| Compound | System | Theory | Remark | Result |
|---|---|---|---|---|
| aminated monoclinic HfO2(001), with 3.8 bridging NH2 and 3.8 bridging OH per nm² | those unreacted N-H bonds that were held in place (2 per cell) around the step N-H* + HfCl4 → N-HfCl3* + HCl, 1.1 nm² cell | finite-field PBEsol | not checked against measurements; the product may have lower forms; each bond is taken as a local mode | post-reaction IR intensity summed over their stretching modes, with the field perpendicular to the surface 5 km/mol |
| α-cristobalite SiO2(101) with 4.9 single silanols per nm² | those unreacted O-H bonds that were held in place (2 per cell) around the step O-H* + Hf(OiPr)4 → O-Hf(OiPr)3* + iPrOH, 1.6 nm² cell | finite-field PBEsol | not checked against measurements; another conformer than in r2SCAN+rVV10; the product may have lower forms; each bond is taken as a local mode | post-reaction IR intensity summed over their stretching modes, with the field perpendicular to the surface 22 km/mol |
| otherwise hydrogen-covered silicon (111) face | those unreacted Si-H bonds that were held in place (5 per cell) around the step SiHCl3(g) → SiHCl2* + Cl* (at two neighbouring top atoms (bare Si and bare Si)), in-plane cell area of 1.2 nm² | finite-field PBEsol | not checked against measurements; each bond is taken as a local mode | combined infrared band strength of their stretches prior to the step, for polarisation normal to the surface 53 km/mol |
| (000-1)-oriented 4H-SiC with bilayer surface steps and an adlayer of H | those unreacted Si-H bonds that were held in place (3 per cell) around the step SiH2(g) + H* → SiH3* (at a surface Si atom at a step's edge; with very narrow terraces), in-plane cell area of 2.6 nm² | finite-field PBEsol | not checked against measurements; each bond is taken as a local mode | combined infrared band strength of their stretches prior to the step, for polarisation normal to the surface 17 km/mol |
| a-InGaZnO4 surface at a coverage of 6.9 OH/nm² | those unreacted O-H bonds that were held in place (3 per cell) around the step O-AlCl2* + H2O → O-AlCl(OH)* + HCl (earlier: AlCl3 monomer binds at O-H and loses Cl as HCl), in-plane cell area of 1.2 nm² | finite-field PBEsol | not checked against measurements; one small patch, and a learned potential made the glass; the product may have lower forms; each bond is taken as a local mode | post-reaction IR intensity summed over their stretching modes, with the field perpendicular to the surface 46 km/mol |
| hydroxylated α-Al2O3(0001) surface with 15.3 bridging OH groups per nm² | those unreacted O-H bonds that were held in place (17 per cell) around the step O-H* + SiMe2(NMe2)2 → O-SiMe2(NMe2)* + HNMe2, in-plane cell area of 1.4 nm² | finite-field PBEsol | not checked against measurements; each bond is taken as a local mode | combined infrared band strength of their stretches prior to the step, for polarisation normal to the surface 85 km/mol |
| hydroxylated (111) surface of bixbyite Y2O3 with a bridging OH density of 3.1 nm⁻² | those unreacted O-H bonds that were held in place (4 per cell) around the step O-H* + MoO2Cl2 → O-MoO2Cl* + HCl, in-plane cell area of 1.9 nm² | finite-field PBEsol | not checked against measurements; the product may have lower forms; each bond is taken as a local mode | post-reaction IR intensity summed over their stretching modes, with the field perpendicular to the surface 45 km/mol |